Formula; Case; Functional; Remark; Layer 5 contribution to the CBM (layers counted from the bottom) [%]; Layer 6 contribution to the CBM (layers counted from the bottom) [%]
6-layer stack of BN in Ab Ca Bc Ca Ab Bc stacking; site order: bottom to top, uppercase = anion; r2SCAN+rVV10; not checked against measurements; 38; 26